We ran DFT-r2SCAN on interstitial Ni in Sc11Ge10 (space group I4/mmm) and found that its Ni binding energy (one added atom) is -0.11 eV, its relaxation volume of one Ni interstitial is 12.2 Å3 and its change in total magnetization of the cell upon insertion of one Ni atom is 0.00 μ_B.

When V_S× in La3AsS6 (space group Cmc2_1) is calculated with DFT-r2SCAN, the change in net magnetic moment per vacancy is 0.00 μ_B.

When CSe15O32 (space group Cm) is calculated with HSE06+D3, the calculated VBM–CBM gap is 4.62 eV.

We ran DFT-r2SCAN on Cu4Ba3Sb4 (110) (space group Immm) and found that its electron work function is 3.36 eV.

We ran an optimally tuned hybrid with spin-orbit coupling on KBiO2 (space group C2/c) and found that its calculated VBM–CBM gap is 3.49 eV.

We ran RPBE on Mn4N3 (100) (space group I4/mmm) and found that its H adsorption energy (RPBE) is -0.02 eV, its DFT-RPBE OH adsorption energy is 0.04 eV and its ΔE(*H) − ΔE(*OH) (GGA-RPBE) is -0.06 eV.

When Ga36Se35S (space group P3m1) is calculated with HSE06+D3, the net spin moment is 0.00 μB per atom.

We ran DFT-r2SCAN on Ag4TeO5 (space group C2/c) and found that its ρ is 7.75 g/cm3, its E_hull (compound itself excluded from the hull) is 10 meV/atom and its cohesive energy of the solid is 3.34 eV atom⁻¹.

When CaHfB2O6 (10-17) (space group R-3) is calculated with DFT-r2SCAN, the surface energy σ is 0.93 J/m^2.

When NbHfTe4 (space group P-3m1) is calculated with r2SCAN+rVV10, the volume per atom is 28.9 Å^3/atom.

We ran HSE06+D3 on SnIn2Br6 (space group R3) and found that its calculated VBM–CBM gap is 2.60 eV.

We ran DFT-HSE06 on Al12CdSr7O24Se2 (space group R3m) and found that its E_form is -3.01 eV atom⁻¹.

We ran DFT-r2SCAN on V2TiN3 (space group Immm) and found that its net spin moment is 0.00 μB per atom.

We ran DFT-r2SCAN on Zr5Sb3P (11-22) (space group P6_3/mcm) and found that its surface energy σ is 1.10 J/m^2.

When CdS (F-43m) is measured, the band gap is 2.5 eV (cubic, 298 K). When zinc-blende cadmium sulfide is calculated with DFT-HSE06, the calculated VBM–CBM gap is 2.14 eV.

When InCuGd (11-21) (space group P-62m) is calculated with DFT-r2SCAN, the surface energy σ is 1.11 J/m^2.